cubic cadmium sulfide (#216), cadmium-site rhodium (RhCd), atoms exchanged with reservoirs of the pure elements; r2SCAN with HSE06 band edges (remark: not checked against measurements); formation energy for EF in the middle of the band gap 2.28 eV; ground-state defect charge for EF − EV = Eg/2 0.00 e
SiH₂I* → SiH₂* + I* on Mo(111); harmonic transition-state theory on RPBE//rev-vdW-DF2 (remark: no saddle, as the path falls straight to the products; a reactant or product has no intact minimum); log10(k_rev/s⁻¹) at 300 °C, per site at unit coverages -3.5
SiH₂I₂* dissociation to SiHI₂* + H* over Si-precovered, Si-terminated Mo₃Si(110) (8.9 adatoms/nm²), surface cell area 1.35 nm²; optB88-vdW//rev-vdW-DF2 (remark: the same calculation in rev-vdW-DF2 missed its lab check on clean surfaces' barriers; DFT didn't follow the whole path; it binds differently on the clean surface); ΔEa,app (covered − clean), with gas-phase reference states 1.14 eV
an O vacancy near the interface of amorphous HfO2 on monolayer MoS2, 4.3 Å into the amorphous HfO2 from interface 2, at a site bonded to 4 Hf, Fermi level at the VBM of monolayer MoS2, against O2 molecules; HISS (remark: one site in one model; includes a wider rearrangement of the stack; not converged with the cell's size; a lower structure may be missing; not checked against measurements); formation energy for a defect charge of +2 -0.91 eV
Ga-vacancy defect near the interface of a pseudomorphically strained Al₀.₅Ga₀.₅N epilayer on GaN(0001), interface 1: Ga-polar GaN(0001) against Al₀.₅Ga₀.₅N, site 6.2 Å into GaN with 4 N neighbours; r2SCAN (remark: one site in one model; a broken-symmetry spin state; the same calculation in HSE06 missed its lab check); defect effective U parameter centered on charge state 0 0.88 eV
reaction Ti(CH3CH(CH2)CH3)CpCl2* → TiCpCl2* + CH3CH(CH2)CH3* on Al-terminated γ-TiAl(110); r2SCAN+rVV10//rev-vdW-DF2 (remark: this method puts whole depositions too far uphill; the energy of spin polarization is rev-vdW-DF2's; the slab's lower magnetic state isn't used); reaction energy E_rxn, non-interacting separate adsorbates -0.61 eV
tetragonal (P42/nmc) ZrO2 with Al on 12.5% of the cation sites and compensating vacancies on 3.12% of the O sites, clamped to the polar phase's (111) plane at 0% biaxial strain, in its own lowest orientation, one quasi-random Zr28Al4O62 cell; r2SCAN+rVV10 (remark: the tetragonal cell is distorted, and is tetragonal only on average); ⟨Z*⟩ of Al 3.18 e; ⟨Z*⟩ of Zr 5.28 e; ⟨Z*⟩ of O -2.59 e
an O vacancy near the interface of HfO2 on Ge(001), 0.4 Å into the amorphous HfO2 from interface 1, the upper (001) face of Ge against HfO2; HISS (remark: one site in one model; a metastable level in HSE06; includes a wider rearrangement of the stack; the same calculation in HSE06 missed its lab check); Fermi energy relative to the Ge VBM at which charge states -1 and -2 are equally stable 0.86 eV